Computed values

Formula; Symmetry; Functional; Result
apatite-type Cd5(PO4)3Cl; -; r2SCAN; "electrons per atom (filled shells, Cl 3p) 5.7; band centre from the valence band top (filled shells, Cl 3p) -2.04 eV"
Sr2Pd3Zn4Ga; #115; r2SCAN; bulk modulus 74 GPa
Cs3PaSe3; C2/m; r2SCAN+rVV10; "energy above hull 98 meV/atom; cohesive energy 3.84 eV/atom; density 4.88 g/cm³; formation energy with spin-orbit coupling -1.362 eV/atom"
La2Pd4Pt2P; #139; r2SCAN; "mean Bader basin volume (La) 19.3 Å³; mean Bader basin volume (Pd) 18.5 Å³; mean Bader basin volume (Pt) 21.7 Å³; mean Bader basin volume (P) 13.2 Å³"
Y3CuS; #62; r2SCAN; "mean Bader charge (Y) 1.33 e; mean Bader charge (Cu) -2.24 e; mean Bader charge (S) -1.74 e"
Fr2CrSe2; #72; r2SCAN+rVV10; "mean Bader basin volume (Fr) 44.3 Å³; mean Bader basin volume (Cr) 14.4 Å³; mean Bader basin volume (Se) 40.6 Å³"
Hf3Fe2In3; #189; r2SCAN; "field gradient Vzz (In) -9.71 ×10²¹ V/m²; field gradient's asymmetry (In) 0.64; quadrupole coupling size (In) 181 MHz; highest NQR line (In) 29.2 MHz"
FrPbCl3; #127; r2SCAN shifted to the HSE06 gap + spin-orbit coupling; "calculated onset above band gap 0.09 eV; onset of direct absorption at 10 per μm 3.26 eV; direct absorption at 589 nm 2.2 per μm; efficiency of an ideal solar cell 0.5 μm thick by direct absorption 23.3 %"